Q: What does r2SCAN give for V2AlB2 in Cmmm?
A: The magnetic moment per atom is 0.44 μ_B/atom.

Q: What does r2SCAN+rVV10 give for KAcSn2O6 in I-42m (gap: HSE06, wavelength: 589, thickness: 500)?
A: The theoretical EP at the smallest direct gap is 0.13 eV.

Q: What does r2SCAN give for GdYMg2Au4 in P4/mmm?
A: The calculated density is 10.84 g/cm^3, the cohesive energy is 3.94 eV atom⁻¹ and the N(EF) is 0.50 per eV per atom.

Task: estimate the r2SCAN+U result for NiMn2WO6 in R3.
Answer: atomic volume 11.2 A^3/atom

Task: estimate the r2SCAN, from the Fermi surface result for Zn2AuGaO4 in R3m.
Answer: mean free-carrier plasma frequency ωpl 1.97 eV

Q: What does r2SCAN give for Li2MnSeS in I212121?
A: The maximum altermagnetic spin splitting is 0.32 eV, the mean altermagnetic band splitting is 0.055 eV and the E(lowest non-altermagnetic order) − E(lowest altermagnetic order) is 23.5 meV per magnetic atom.

Q: What does r2SCAN give for NbCoB in P4/nmm?
A: The theoretical band gap is 0.00 eV.

Task: estimate the HSE06 result for MnCoB4 in Pmn21.
Answer: theoretical band gap 1.52 eV